Simulation summary

51R-carborundum, (0001) in-plane biaxial strain of -1% / DFT (PBEsol) / E(ε) − E(0) 4.116 meV atom⁻¹ / average in-plane stress (σ_xx + σ_yy)/2 (tensile > 0) -6.234 GPa
Hf3S2Se2Te2, freestanding sheet, in-plane ε_xx = ε_yy = +0.5% / DFT (PBEsol) (remark: doubtful) / density of states within about 0.2 eV of the Fermi energy 0.149 states/eV per atom